SnSi4C5 [Imm2] by PBEsol -> mean electron effective mass 0.29 electron masses
Al5PAsSb3 [R3m] by PBEsol -> lowest optical phonon at the zone centre (negative if imaginary) 39.42 cm⁻¹
Ga₂AlPSb₂ [P3m1, No. 156], using the Ga₂AlPAs₂ cell parameters by r²SCAN -> mean distance to the nearest neighbour 2.383 Å, mean distance from the Sb site to its 4 nearest neighbours 2.481 Å
Ga3Al2P2Bi3 [R3m] by PET-MAD-S 1.6 (machine-learned potential) (remark: metallic, and in good metals electrons carry most of the heat; the lattice part leaves out scattering by electrons, so may be too high) -> lowest optical phonon at the zone centre (negative if imaginary) 29.28 cm⁻¹, mean lattice thermal conductivity at 300 K 7.750 W/(m K), lattice thermal conductivity across the c axis at 300 K 9.108 W/(m K), mean lattice thermal conductivity at 300 K with a single isotope of each element 7.781 W/(m K)